Computed values

Calculations on La5BiSe4 (Immm, no. 71) with r2SCAN+rVV10 yield an electrons per atom (filled shells, La 5d) of 2.1, an electrons per atom (filled shells, La 4f) of 0.2, a band centre from the Fermi level (filled shells, La 4f) of -2.14 eV, an electrons per atom (filled shells, Bi 6s) of 1.5, a band centre from the Fermi level (filled shells, Bi 6s) of -11.00 eV and an electrons per atom (filled shells, Bi 6p) of 3.6.

Calculations on K2La2PaSe6 (C2/m) with r2SCAN+rVV10 yield an electrons per atom (filled shells, K 3p) of 6.0, a band centre from the valence band top (filled shells, K 3p) of -14.57 eV, an electrons per atom (filled shells, La 5d) of 1.7, an electrons per atom (filled shells, La 4f) of 0.2, a band centre from the valence band top (filled shells, La 4f) of -2.34 eV and an electrons per atom (filled shells, Pa 6d) of 2.4.